Calculated properties

compound	symmetry	system	functional	remark	result
amorphous SiO₂ film surface with an areal OH density of 4.1/nm²	-	reaction O-H* + AlCl3 → O-AlCl2* + HCl at a full inhibitor layer of (dimethylamino)trimethylsilane (bound by SiMe3(NMe2) + H* → SiC3H9* + C2H7N; 2.8 per nm²), less one molecule per cell,, 1.45 nm² slab cell, gas phase at 10 Pa	transition-state theory on HSE06-D3(BJ)//r2SCAN+rVV10	not checked against measurements; one patch of a glass that a learned potential made; the slab has a lower form; with estimated vibrations	log10 of the net rate per site in s⁻¹ at 150 °C, ignoring competing reactions 4.1; log10 of the net rate per site in s⁻¹ at 250 °C, ignoring competing reactions 4.3; log10 of the net rate per site in s⁻¹ at 350 °C, ignoring competing reactions 4.3
otherwise clean Si(001)-2×1 with one P atom in the nearest like top site not bonded to the site	-	reaction PH2* → PH* + H* (decomposition of an adsorbed fragment; the group's H moves to a surface Si atom that is two bonds from its site, and its P atom bonds to a surface Si atom that is bonded to its site) at the two atoms of one dimer (Si-PH2 and Si-H), slab model with a 2.36 nm² lateral cell	HSE06-D3(BJ)//r2SCAN+rVV10	r2SCAN+rVV10 missed its lab check on barriers; a bare dimer is flat rather than buckled in some state; a structure isn't fully relaxed; its electronic state is in doubt	E_a 1.01 eV; reverse barrier 1.17 eV
Ga-substituted Al₀.₆₇Sc₀.₃₃N in the layered hexagonal phase, kept flat, with Ga at 33.3% cation-site occupancy	-	cell and ions relaxed to zero stress, single Sc₁₆Al₁₆Ga₁₆N₄₈ SQS cell	GGA-PBEsol	-	unit-cell edge length a 3.445 Å; unit-cell dimension along the c axis 4.397 Å
P21/c monoclinic ZrO₂ with 3.12% Gd and 3.12% Sc cation-site substitution and 1.56% compensating O-site vacancies	-	cell and ions relaxed to zero stress, single Zr₃₀GdScO₆₃ SQS cell	r2SCAN+rVV10	not checked against measurements	arithmetic mean of the Voigt and Reuss bulk moduli 169 GPa; Hill shear modulus, G_H 90 GPa
the reaction CH2CO* → CH2* + CO* on Rh(111)	-	-	rev-vdW-DF2	this method missed its lab check	reaction barrier measured from the adsorbed reactant 0.52 eV; transition-state energy referenced to the vapor-phase reactant -1.26 eV
amorphous Al₂O₃ with one added Mo atom	-	charge state 0, ground-state site in each structural model, averaged over models	r²SCAN	not checked against measurements; a learned potential made the glass	heat of solution relative to bulk Mo 4.76 eV; solution energy relative to a free Mo atom -0.86 eV
isolated neutral Bi–Bi diatomic system	-	ΔE = E_pair − ΣE_atom, lowest electronic state identified	scalar-relativistic ωB97M-V	not checked against measurements	interaction energy at a separation of 0.45 Å 8765.0 eV; interaction energy at a separation of 0.5 Å 6185.6 eV; interaction energy at a separation of 0.6 Å 3353.4 eV; interaction energy at a separation of 0.7 Å 1952.2 eV; interaction energy at a separation of 0.8 Å 1184.1 eV; interaction energy at a separation of 0.9 Å 739.4 eV
amorphous SiO2 on β-Ga2O3(010)	-	O atom (bonded to 4 Ga at 1.82 to 2.18 Å; 2.3 Å into the β-Ga2O3 from the interface) in a stack	HSE06 ΔSCF	atoms' shifts narrowly missed their lab check; one small model of the interface	O 1s core-level shift relative to the mean binding energy inside the β-Ga₂O₃ 0.10 eV
SiO₂ on (110) silicon	-	Si dangling bond (backed by three Si, a centre of the Pb family) near the interface, 0.9 Å into the Si from interface 1, total charge 0, reaction: Si• + HCl → Si-Cl + H	LC-ωPBE	one path at one site in one model; the released atom ends up bonded, not free; not checked against measurements	initial-state energy on the reaction path, measured from the bare neutral dangling bond and isolated HCl 1.15 eV; energy at the top of the minimum-energy path relative to the unreacted neutral dangling bond and isolated HCl 1.52 eV; FS energy referenced to the separated reactants, neutral dangling bond and gas-phase HCl 0.11 eV; total-energy change from separated reactants to separated products 0.69 eV
an O vacancy with added S near the interface of amorphous HfO2 on amorphous In2O3	-	0.6 Å into the amorphous In2O3 from interface 1	HSE	one site in one model; the glass itself may hold the carrier; the passivant doesn't stay bonded at the defect; includes a wider rearrangement of the stack; this method missed its lab check	(+4/+2) charge transition level above the VBM of amorphous In₂O₃ 1.75 eV
one Sn atom on free-standing graphene with a 21.8° tilt boundary of pentagons and heptagons	-	-	HSE06+rVV10 on r2SCAN+rVV10 geometries	the same calculation in r2SCAN+rVV10 missed its lab check	E_ads at the most favorable site, referenced to the isolated atom, positive for binding 0.91 eV; relative energy of the permeation transition state (reference: isolated atom) 7.12 eV; energy of the lowest-energy site referenced to the adatom on the pristine sheet -0.45 eV; E_TS for penetration vs. adatom on the pristine sheet 7.57 eV
HCl on the bare surface of amorphous InGaZnO₄	-	associative (non-dissociative) adsorption at 0.86 nm⁻²	ωB97M-V//r2SCAN+rVV10	not checked against measurements; one small patch, and a learned potential made the glass; at best metastable, as a reacted form is lower in r2SCAN+rVV10	adsorption energy (negative if bound) -0.44 eV
CHNH₂(a) → CNH₂(a) + H(a) on the Ru(10-11) facet	-	-	harmonic transition-state theory on optB88-vdW//rev-vdW-DF2	the same calculation in rev-vdW-DF2 missed its lab check on barriers	log10 of the forward rate constant in s⁻¹ at 200 °C 9.5; log10 of the forward rate constant in s⁻¹ at 300 °C 10.2; log10 of the forward rate constant in s⁻¹ at 400 °C 10.7; log₁₀(k_−1/s⁻¹), reverse step, per site with θ = 1 for each reacting adsorbate, T = 300 °C 4.0
reaction 3 Ir(Me-amd)(CO)2(g) + 10 SiH2I2(g) → Ir3Si5(s) + 5 SiI4(g) + 3 CH3CHNCH3(g) + 3 CH2NH(g) + 6 CO(g) + 17/2 H2(g)	-	Me-amd: N,N'-dimethylacetamidinate	rev-vdW-DF2	this method missed its lab check, putting depositions too far uphill	ΔE_elec of reaction 1.05 eV; reaction Gibbs energy at 200 °C with all gaseous species at partial pressures of 1 bar -6.39 eV; reaction Gibbs energy at 300 °C with all gaseous species at partial pressures of 1 bar -7.78 eV; reaction Gibbs energy at 400 °C with all gaseous species at partial pressures of 1 bar -9.18 eV
Zr-doped rutile TiO₂ (1 Zr replacing Ti in 8 formula units)	-	strained (110) film, lattice-matched in plane to SnO₂, space group No. 8, Cm	DD-PBE0 on r2SCAN+rVV10 geometries	not checked against measurements; functionals give different space groups; for one orientation of the dopants	calculated band gap E_g 3.59 eV
hydroxylated rutile-phase SnO₂(110) bearing 4.7 terminal and 4.7 bridging OH groups per nm²	-	reaction O-GaMe2* + H2O → O-GaMe(OH)* + CH4 (co-reactant's ligand exchange; following O-H* + GaMe3 → O-GaMe2* + CH4; the grafted Ga is bonded to one O and one OH of the surface), slab model with a 1.29 nm² lateral cell	transition-state theory on rev-vdW-DF2//r2SCAN+rVV10	r2SCAN+rVV10 missed its lab check on barriers; sensitive to the slab's thickness	log10 r (r in s⁻¹ per free site), from the gas phase at 1 Torr and 100 °C -3.2; log10 r (r in s⁻¹ per free site), from the gas phase at 1 Torr and 200 °C -1.9; log10 r (r in s⁻¹ per free site), from the gas phase at 1 Torr and 300 °C -1.1; log10 r (r in s⁻¹ per free site), from the gas phase at 1 Torr and 400 °C -0.5; log10 k_ads→TS (k in s⁻¹) at 100 °C -2.0; log10 k_ads→TS (k in s⁻¹) at 200 °C 1.3
NH₃/hydroxylated m-ZrO₂(-111), bridging OH density 4.5 nm⁻²	-	associative (non-dissociative) adsorption at 0.75 nm⁻²	RPA@PBEsol//r2SCAN+rVV10	not checked against measurements; a bond of the surface opens	adsorption energy (negative if bound) -1.17 eV
wurtzite GaN with In on 33.3% of the cation sites	-	(0001) film at -3% biaxial strain, one quasi-random Ga32In16N48 cell, single domain	r²SCAN	not checked against measurements	piezoelectric coefficient e33 0.54 C/m²; piezoelectric coefficient e31 -0.76 C/m²; piezoelectric coefficient e15 -0.51 C/m²; substrate-clamped piezoelectric coefficient (e31,f) -0.91 C/m²
Ir(MeCp)(cod) adsorbed on Ir(111) precovered with 0.6 (MeCp) per nm²	-	1.61 nm² cell, cod: 1,5-cyclooctadiene	RPBE//rev-vdW-DF2	the same calculation in rev-vdW-DF2 missed its lab check on clean surfaces; it binds differently on the clean surface	adsorption energy difference from the bare surface (positive if weaker) 0.06 eV
CaF2	Fm-3m	Cu migration by the vacancy mechanism, path: the lowest for long-range travel, on Ca's site, paired with a vacancy of Ca, charge -2	GGA-PBEsol	a rival form or path lies close; the supercell may bias an open shell's anisotropy; not checked against measurements	rate of change of the diffusion barrier with equibiaxial tensile strain in the (001) plane, lowest value over orientations -157 meV/%; dE_m/dε for in-plane biaxial strain, (001) plane (ε > 0 in tension, max. over orientations) -14 meV/%; lowest (signed) strain coefficient of the migration energy among orientations, under uniaxial tension along [110] -98 meV/%; maximum strain derivative of the migration barrier over orientations, uniaxial stress along [110] (tensile strain positive) 52 meV/%
Sn-doped β-Ga₂O₃ (C2/m, 4.17% of Ga sites substituted, 1.6×10²¹ cm⁻³)	-	neutral impurity under periodic boundary conditions, site surrounded by 6 O, site-symmetry group m (C_s), cell held at the undoped r2SCAN lattice, without spin-orbit coupling	TASK on r2SCAN geometries	the same calculation in HSE06 missed its lab check	band-filling shift of the absorption edge for as many electrons in the rigid bands of the dopant-free host 1.293 eV; optical effective mass of the undoped host in the rigid-band approximation at the same electron concentration 0.492 mₑ; rigid-band unscreened plasma energy of the pristine host at equal electron density 2.11 eV
the gas-phase dissociation V(NEtMe)4 → V(NEtMe)3 + NEtMe	-	-	PBE0-D3(BJ)//ωB97X-D3(BJ)	not checked against measurements	dissociation energy at 0 K 2.79 eV
anatase TiO2 with 1 Ca for Ti and 2 F for O in 8 formula units	-	lowest arrangement found, stress-free, space group P-42m	DD-PBE0 on r2SCAN+rVV10 geometries	not checked against measurements	calculated band gap E_g 3.81 eV
surface reaction Al(CH₃)₃(ads) + MoOF₄(ads) → Al(CH₃)₃F(ads) + MoOF₃(ads) on Mo(110)	-	-	rev-vdW-DF2	the barrier may be too low, as DFT didn't follow the whole path	transition-state Mo–F bond length for the bond being broken 3.23 Å; d_TS(Al-F), forming bond 2.19 Å; abs(ν_imag) at the TS, rigid slab 79 1/cm; net Bader charge on the adsorbate in the activated complex -2.33 e; ZPVE correction to the forward barrier height -0.03 eV